Calculated properties

compound, space group, case, method, remark, result, experimental value
dhcp Co, -, -, GGA-PBEsol, -, density of states N(E) averaged over approximately EF ± 0.2 eV 0.907 states/eV per atom; mean carrier speed at the Fermi energy 3.208 10⁵ m/s; spin polarization near EF -65.29 %; maximum atom-resolved spin moment 1.595 Bohr magnetons, "Co (phase not stated): ordered moment = 1.71 μB (for Co, net of 3d and 4s parts, neutron diffraction)"
chalcopyrite CuGaSe2, -, "neutral V_{Se} center, 32-atom cell, chemical potentials of the pure elements", PBEsol+D3, doubtful: it includes the strain energy of another functional's geometry, formation enthalpy 2.84 eV, -
GeSi2O6, C222, -, GGA-PBEsol, doubtful, direction-averaged hole mass mh (harmonic mean) 2.960 m_e, -
rammelsbergite (NiAs2), Pnnm, "(001)-oriented surface, 8.8 Å thick film", DFT-LDA, doubtful: it includes the strain energy of another functional's geometry, surface energy per unit area 1.39 J/m2, -
GaP, P3m1, "Pb substituting for Ga, 1 in 18", GGA-PBEsol, doubtful, total spin moment per cell 0.497 Bohr magnetons; maximum atom-resolved spin moment 0.041 Bohr magnetons, -
trigonal Al1 As3 B1 Ga1 (11-20) surface, P3m1, 5.8 Å thick film, r2SCAN meta-GGA, -, calculated lowest direct bandgap 0.535 eV, -
hexagonal Ge1 Sn1 (10-10) surface, P6_3mc, "3.7 Å slab, dangling bonds saturated with H", r2SCAN meta-GGA, -, CBM depth below vacuum 3.35 eV, -
monoclinic Ge1 Hf1 O8 Zr2, Pm, "neutral Li_{i} center, 24-atom host supercell", GGA-PBEsol, -, calculated widest band gap in the vicinity of the Fermi level 3.535 eV; calculated electronic gap between occupied and empty levels 0.000 eV, -